With HSE06, we obtain for a C atom (bonded to 1 O at 1.47 Å and 3 Si at 1.87 to 1.90 Å; 1.1 Å into the 4H-SiC from the interface) in a stack of SiO2/4H-SiC(1-100) (remark: one small model of the interface) a ground-state intrinsic atomic orbital (IAO) charge on the carbon atom of -0.58 e.